Calculated properties

The O atom (of those within 4 Å) whose 1s level changes most at an O vacancy (charge +2) in amorphous indium gallium oxide with an atomic In:Ga ratio of 1:5 was studied in LAK on r²SCAN geometries (remark: such values missed their lab check; a learned potential made the glass; some sites aren't minima in HSE06; most sites include a lasting rearrangement of the glass), where its size of the quadrupole coupling C_Q of ¹⁷O (mean over 38 sites) equals 4.96 MHz, its size of the quadrupole coupling C_Q of ¹⁷O (lowest of 38 sites) equals 2.24 MHz, its size of the quadrupole coupling C_Q of ¹⁷O (highest of 38 sites) equals 7.16 MHz, its scatter (1σ) of the size of the quadrupole coupling C_Q of ¹⁷O (over 38 sites) equals 1.17 MHz, its size of the quadrupole coupling C_Q of ¹⁷O (mean over the 4 sites where it's bonded to 2 Ga) equals 4.89 MHz and its size of the quadrupole coupling C_Q of ¹⁷O (mean over the 20 sites where it's bonded to 3 Ga) equals 5.25 MHz.
An O atom (in C8H19HfO3; bonded to H and Hf, and to Hf of the surface) of the adsorbed product of the step O-Hf(OtBu)3* + H2O → O-Hf(OH)(OtBu)2* + tBuOH (earlier: Hf(OtBu)4 binds at O-H and loses OtBu as tBuOH) on hydroxylated monoclinic HfO2(-111), with 2.3 terminal OH and 2.3 bridging OH per nm² (coverage 0.76 per nm²) was studied in r²SCAN ΔSCF on r²SCAN+rVV10 geometries (remark: not checked against measurements; the product may have lower forms), where its core-level O 1s binding-energy shift (relative to O bonded to 2 H in gaseous H2O) equals -2.53 eV, its initial-state part of the O 1s shift (relative to O bonded to 2 H in gaseous H2O) equals 0.65 eV and its final-state (screening) part of the O 1s shift (relative to O bonded to 2 H in gaseous H2O) equals -3.18 eV.
A pair of substitutional chlorine (replacing molybdenum) and interstitial hydrogen atoms in Mo (space group Im-3m, cubic) (108-atom host supercell, defects separated by 2.20 Å, no host atom adjacent to both, 3 molybdenum atoms next to the hydrogen) was studied in RPBE on rescaled r²SCAN geometries (remark: not checked against measurements), where its binding energy (positive if they attract) equals 0.557 eV.
Within r²SCAN+rVV10, the etch step H(g) → H (on the site's neighbour Si), with the surface's Si-Si parted (the first reaction of H• near the Ge-Si back bond of (*Ge)(*Si)(*SiH)GeH) on dimerized Si₀.₅Ge₀.₅(100)-(2×1) with all dimer atoms singly capped by hydrogen (near the site: one Si that starts bonded to Si at 2.34, Si at 2.36, Si at 2.39 and Ge at 2.40 Å, 1.22 nm² cell) (remark: one random arrangement of the alloy) is found to have a length of the new Si-H bond in the product of 1.51 Å.
Within r²SCAN+rVV10, ZnEt2 adsorbed on hydroxylated monoclinic ZrO2(001), with 7.5 bridging OH per nm² (non-dissociative adsorption, θ = 0.93 nm⁻²) (remark: not checked against measurements) is found to have an adsorption energy (negative if bound) of -1.17 eV.
the reaction Rh(C2H4)2(acac)* → Rh(CH3C(O)CHC(CH2)O)(C2H4)2* + H* on Rh(111) precovered with 7.6 CO per nm² (1.57 nm² cell, acac: acetylacetonate) was studied in r²SCAN+rVV10//rev-vdW-DF2 (remark: the same calculation in rev-vdW-DF2 missed its lab check on clean surfaces' barriers; the slab's lower magnetic state isn't used), where its activation barrier from the adsorbed reactant equals 0.59 eV and its energy of the transition state less that on the clean surface, both relative to the gas equals 0.74 eV.
an additional H atom in a-Ru₇₂B₂₈ (single periodic cell, energetically preferred site, surrounded by Ru at 1.88, 1.91, 1.91, 1.97, 2.29 Å) was studied in r²SCAN (remark: a learned potential made the glass), where its vibrational frequency of H in the fixed host (lowest of three modes) equals 661 cm⁻¹, its vibrational frequency of H in the fixed host (middle of three modes) equals 773 cm⁻¹ and its vibrational frequency of H in the fixed host (highest of three modes) equals 907 cm⁻¹.
A Ga atom (with a share of the trapped electrons; neighbours O at 1.86, 1.87 and 1.99 Å; nearest metal In at 2.64 Å; 4.09 Å from the defect) at interstitial H (charge -1; as a hydroxyl; nearest metals In at 2.5 Å, Ga at 2.6 Å, In at 2.6 Å, In at 2.7 Å and In at 3.3 Å) in amorphous In-Ga oxide (In:Ga = 2:1) was studied in r²SCAN (remark: a learned potential made the glass; metals trap two of the electrons, and in HSE06 such forms are almost never as stable as charge +1), where its gain of s electrons in the atom's sphere (relative to the same atom without the defect) equals 0.12.
Within ωB97X-D3(BJ), the bimolecular gas-phase exchange MoOF₄ + TiCl₄ → MoOClF₃ + TiCl₃F is found to have a reaction entropy at 298 K and 1 bar of 23.5 J/(mol K) and a zero-point contribution to the reaction enthalpy of -0.1 kJ/mol.
Within LAK on r²SCAN geometries, an O atom (bonded to 1 In, 1 Ga and 2 Zn at 1.85 to 2.41 Å) in In-Ga-Zn oxide (amorphous, 1:4:1 metal atomic ratio) (quenched structure 4, no defects) (remark: such values missed their lab check; a learned potential made the glass) is found to have a quadrupole coupling C_Q of ¹⁷O of 3.28 MHz.
Within LAK on r²SCAN geometries, a Zn atom (bonded to 4 O at 1.88 to 2.12 Å) in amorphous In-Ga-Zn oxide (In:Ga:Zn = 3:2:1) (defect-free, quenched sample 6) (remark: such values missed their lab check; a learned potential made the glass) is found to have a quadrupole coupling C_Q of ⁶⁷Zn of 30.3 MHz.
Within GGA-PBEsol, manganese as a solute on the (111) face of Ir (space group Fm-3m, cubic) (unreconstructed stepped (332) slab, type-B close-packed step edge with a triangular microfacet, terraces 12.5 Å across, 8.1 Å of step per Mn impurity, with Mn on an outermost-layer Ir site at the centre of the terrace taken as zero) (remark: not checked against measurements) is found to have a site energy (in place of a step-edge Ir atom) of -0.40 eV, a site energy (in place of a top-layer Ir atom at the step's foot) of 0.13 eV, a site energy (attached to the step as an adatom, with the extra Ir atom at the bulk's energy) of -0.06 eV and a site energy (as an adatom on the terrace, with the extra Ir atom at the bulk's energy) of 0.69 eV.
gaseous BaMe (name: methylbarium) was studied in binary-encounter-Bethe (BEB) theory on G0W0 levels//ωB97X-D3(BJ) (remark: not checked against measurements; too low, as an outer core shell is left out), where its total electron-impact ionization cross section at 8 eV equals 3.33 Å², its total electron-impact ionization cross section at 10 eV equals 5.07 Å², its total electron-impact ionization cross section at 12 eV equals 6.29 Å², its total electron-impact ionization cross section at 15 eV equals 8.01 Å², its total electron-impact ionization cross section at 20 eV equals 9.71 Å² and its total electron-impact ionization cross section at 30 eV equals 11.1 Å².
a Pca2_1 Hf₀.₅Zr₀.₅O₂ (111) slab in vacuum (6 cation layers) (polar axis c, Hf and Zr in alternate planes, with 1 × (OH⁻ added on the positive face and H⁺ added on the negative face), doped with 1 Si for Hf per 45 Å² cell, dopants in the outermost cation layer at the polarization's positive face) was studied in LDA on r²SCAN+rVV10 geometries (remark: not checked against measurements), where its solution energy (taking up α-cristobalite and giving off monoclinic HfO2) equals 0.474 eV per Si.
Within DD-RSH-CAM, Nb_Mg in MgAl₂O₄ spinel (space group Fd-3m, cubic) (remark: a charge may not be stable) is found to have a lowest stable charge of -3 e.
Ge on La's site next to Ge on La's site in hexagonal La2O3 (space group P-3m1) (in its lowest form at each charge) was studied in HSE (remark: the pair may not be bound; not checked against measurements), where its relaxation volume (charge +2, Fermi level at the valence band top) equals -1.2 Å³, its relaxation volume (charge +2, Fermi level at the conduction band bottom) equals 0.5 Å³, its slope of the formation energy with tensile biaxial strain in the (001) plane (charge +2, Fermi level at the valence band top) equals 338 meV/%, its slope of the formation energy with tensile strain under uniaxial stress along [100] (charge +2, Fermi level at the valence band top, minimum over orientations) equals -120 meV/% and its slope of the formation energy with tensile strain under uniaxial stress along [100] (charge +2, Fermi level at the valence band top, maximum over orientations) equals 151 meV/%.
Within RPBE//rev-vdW-DF2, the surface reaction SiH₂Cl₂* → SiH₂Cl* + Cl* over Si-terminated CoSi₂(111) with a preadsorbed Cl density of 9.0 per nm² (surface cell area 1.12 nm²) (remark: the barrier may be too high, as the path starts above the reactants' lowest state; may include a further rebuilding of the surface; the clean surface was searched harder than the layer; it binds differently on the clean surface) is found to have an energy of the transition state less that on the clean surface, both relative to the gas of 4.06 eV.
Within r²SCAN on HSE06 geometries, the Hf_Al–Ca_Al complex in α-Al₂O₃ (charge -1, spin 1/2, about C3 symmetry, nucleus: Al with 6 O at 1.85 to 1.98 Å, 5.12 Å from the atom with the most spin, mean of 3 alike) is found to have a quadrupole coupling eQVzz/h of ²⁷Al of 2.18 MHz and a net spin on the atom (in its Voronoi cell) of 0.001 electrons.
Within ωB97X-D3(BJ), the Ta(OH)₂Br₃···H₂O precursor complex on the gas-phase protolysis pathway to Ta(OH)₃Br₂ + HBr (singlet state) is found to have a Ta-Br distance (bond that the reaction breaks) of 2.53 Å, a Ta-Br Mayer bond order (bond that the reaction breaks) of 0.95, a H-O distance (bond that the reaction breaks) of 0.97 Å, a H-O Mayer bond order (bond that the reaction breaks) of 0.94, a Ta-O distance (bond that the reaction forms) of 2.31 Å and a Ta-O Mayer bond order (bond that the reaction forms) of 0.37.
The P_N–Ca_Ga complex in hexagonal GaN (C3v-symmetric defect, net charge 0) was studied in PBEsol at r²SCAN's lattice, where its mean distance from P to 3 Ga neighbours (for the defect's P) equals 2.209 Å.
Within r²SCAN with semicore states, an O atom (bonded to 3 In and 1 Zn at 2.03 to 2.34 Å) in amorphous indium zinc oxide with an atomic In:Zn ratio of 2:1 (quenched structure 8, no defects) (remark: such values missed their lab check; a learned potential made the glass) is found to have a quadrupole coupling C_Q of ¹⁷O of 3.02 MHz.
The Naᵢ–Hf_Si complex in low quartz (SiO₂) (charge 0, spin 1/2, about C1 symmetry, nucleus: O with 2 Si at 1.61 Å, 3.35 Å from the atom with the most spin) was studied in PBEsol on HSE06 geometries (remark: this charge is never the stable one), where its isotropic ¹⁷O hyperfine coupling a equals -39.2 MHz, its axial ¹⁷O hyperfine coupling b (A∥ = a + 2b) equals -1.02 MHz, its quadrupole coupling eQVzz/h of ¹⁷O equals -5.22 MHz and its net spin on the atom (in its Voronoi cell) equals 0.045 electrons.
Within r²SCAN+rVV10//rev-vdW-DF2, the elementary step RuCl₄* → RuCl₃* + Cl* on RuAl(100) (Al termination) with CH₃ pre-adsorbed at 6.5 per nm² (surface cell area 1.07 nm²) (remark: the same calculation in rev-vdW-DF2 missed its lab check on clean surfaces' barriers; the layer rearranges into a higher form than its reference, and a lower one may exist; may be bound too weakly, as this method favours another spin) is found to have an activation barrier from the adsorbed reactant of 0.26 eV, an energy of the transition state relative to the gas-phase reactant of -2.68 eV and an energy of the transition state less that on the clean surface, both relative to the gas of 3.79 eV.
Within r²SCAN with HSE06 band edges, Siᵢ in ordered In₀.₂₅Al₀.₇₅As (space group P-43m, cubic) (chemically ordered alloy, elemental reservoirs (Δμ_i = 0 for all species)) (remark: a lower state may be missing; not checked against measurements) is found to have a formation energy with Fermi level in mid gap of 3.91 eV and a most stable charge with Fermi level in mid gap of 0.00 e.